Calculated properties

r²SCAN-L predicts that Hf2Ta2TeSe (Imma) (remark: doubtful: it includes the strain energy of another functional's geometry) has a ΔE_mix vs. P4/nmm HfTaSe and P4/nmm HfTaTe of -4.562 meV/atom.